Simulation summary

Mn on Zr's site in monoclinic ZrO2 (space group P21/c) (charge -1, spin 2, about C1 symmetry, nucleus: Zr with 7 O at 2.06 to 2.31 Å, 3.3 Å from the atom with the most spin) was studied in DD-PBE0 on HSE06 geometries (remark: hardly checked against measurements for such a metal; the isotropic part lacks core polarization), where its axial ⁹¹Zr hyperfine coupling b (A∥ = a + 2b) equals -0.33 MHz.
Within rev-vdW-DF2, the sublimation 2 Ho(O2CtBu)3(s) → Ho2C30H54O12(g) (chain structure, space group P63/m, an ordered model of a disordered crystal) (remark: this method missed its lab check on differences between like compounds; the volume may be wrong, to judge by measurements) is found to have a change in zero-point energy on sublimation of -5.7 kJ/mol.
Within a mean-field microkinetic model on r2SCAN+rVV10//rev-vdW-DF2 (worse than guessing on published processes), thermal ALD of NiSi$_2$ on Si-terminated NiSi$_2$(111) using NiCp2 followed by Si$_2$H$_6$ (doses: 10 Pa for 2 s then 100 Pa for 10 s, with 5 s purges) (remark: this model missed its lab check; growth from the precursor alone may be false; the model has no sink for the precursor's carbon, so any that stays limits growth; self-limited growth, off the film's composition) is found to have a net Ni growth per cycle (100 °C) of 3.6 atoms/nm² and a net Si growth per cycle (100 °C) of 3.5 atoms/nm².
Within HSE06 at r2SCAN's lattice, V$_\text{O}$–N$_\text{O}$ in argutite (GeO$_2$) (charge +4, C1 but nearly Cs symmetry, local vibrational mode: the highest of 2, mainly a stretch of O-N) (remark: its lab check passed, but had no case like this) is found to have a harmonic wavenumber of 1365 cm-1.
Pd$_\text{Al}$ in monoclinic Al$_7$BN$_8$ (space group #8) (ordered-alloy cell, site 4b, N coordination number 4, mean interatomic distance to these N atoms 1.90 Å) was studied in DD-RSH-CAM, where its distance from the Pd atom to its nearest neighbour, N (charge +4) equals 1.99 Å, its displacement of the Pd atom from the lattice site (charge +4) equals 0.36 Å, its distance from the Pd atom to its nearest neighbour, N (charge +3) equals 2.02 Å, its displacement of the Pd atom from the lattice site (charge +3) equals 0.30 Å, its distance from the Pd atom to its nearest neighbour, N (charge +2) equals 2.05 Å and its displacement of the Pd atom from the lattice site (charge +2) equals 0.33 Å.
An O atom (in C6H15O3Ti; bonded to C and Ti; one of 2 alike) of the adsorbed product of the step O-H* + Ti(OEt)4 → O-Ti(OEt)3* + EtOH on hydroxylated anatase TiO$_2$(001) at a terminal OH coverage of 4.7 nm⁻² (adsorbed at an areal density of 0.78/nm²) was studied in PBEsol ΔSCF on r2SCAN+rVV10 geometries (remark: not checked against measurements; the real surface's full reconstruction is left out; the product may have lower forms), where its core-level O 1s binding-energy shift (relative to O bonded to C and Ti in gaseous Ti(OEt)4) equals 0.21 eV.
Within HSE06 hybrid DFT, H$_\text{i}$–V$_\text{Ge}$ in diamond-cubic Ge (space group #227) (at the measured lattice, charge 0, spin 1/2, about Cs symmetry, nucleus: Ge with 4 Ge at 2.45 Å, 4.14 Å from the atom with the most spin) (remark: probably depends on the cell's size; sensitive to the k-mesh) is found to have a net spin on the atom (in its Voronoi cell) of 0.033 electrons, a net s spin on the atom (in its PAW sphere) of 0.002 electrons, a net p spin on the atom (in its PAW sphere) of 0.019 electrons and a net d spin on the atom (in its PAW sphere) of 0.001 electrons.
Within DD-r2SCAN, H$_\text{i}$–V$_\text{Si}$ in β-Si$_3$N$_4$ (space group #176) (net magnetization 0 μB (q = -1), 1 μB (q = -2), metastable geometry for q = -2) (remark: a lower electronic state was found; one charge is never the lowest (negative U); the carrier moves to other atoms on the way, and a lower barrier may exist; one vibration describes it poorly; such barriers missed their lab check, and real ones can be far lower) is found to have a classical capture barrier from the configuration-coordinate curves (electron capture at charge -1) of 0.24 eV and a Marcus capture barrier (electron capture at charge -1) of 0.11 eV.
the reaction Ir(EtCp)(chd)* → Ir(chd)* + (EtCp)* on Ir(111) precovered with 7.4 O per nm² (1.61 nm² cell, chd: 1,3-cyclohexadiene) was studied in RPBE//rev-vdW-DF2 (remark: any barrier to entering the layer is left out; only an estimate, as no saddle converged), where its energy of the transition state relative to the gas-phase reactant equals 1.91 eV.
An O atom (of a hydroxyl; neighbours In at 2.15 Å (which has 5 O), In at 2.38 Å (4 O); H at 0.968 Å; 0.97 Å from the defect) at interstitial H (charge -1; as a hydroxyl; nearest metals In at 2.8 Å, In at 2.8 Å, In at 3.0 Å, In at 3.0 Å and In at 3.2 Å) in indium gallium oxide (amorphous, 2 In per 1 Ga) was studied in HSE06 ΔSCF on r2SCAN geometries (remark: a learned potential made the glass; metals trap two of the electrons, and in HSE06 such forms are almost never as stable as charge +1; includes a lasting rearrangement of the glass; without the cell's charged background, about 0.2 eV higher per unit of positive charge), where its core-level O 1s binding-energy shift (relative to its element's mean in the defect-free film) equals 0.49 eV.
Within r2SCAN+rVV10, the band of the antisymmetric deformation of CH3 bonded to Al (6 modes per cell) at the reacting site after the step O-SiMe3* + [AlMe2(OiPr)]2 → O-Al2Me3(OiPr)2* + SiMe4 (earlier: SiMe3(NMe2) binds at O-H and loses NMe2 as HNMe2) on α-cristobalite SiO2(101) with 4.9 single silanols per nm² (1.6 nm² cell) (remark: not checked against measurements; the product may have lower forms) is found to have an infrared intensity (per cell, field normal to the surface) of 2.6 km/mol.
Within rev-vdW-DF2, OH adsorbed on the Al(CH$_3$)-precovered (5.9 nm⁻²), Al/Rh-terminated RhAl(110) surface (1.01 nm² surface supercell) (remark: the surface itself rearranges) is found to have a shortest bond from adsorbate O to surface Al of 1.78 Å and a O-H bond length within the adsorbate of 0.97 Å.